CF3COOH on the bare molybdenum (110) surface, molecularly adsorbed at 0.89 per nm² by rev-vdW-DF2 => shortest bond from adsorbate C to surface Mo 2.22 Å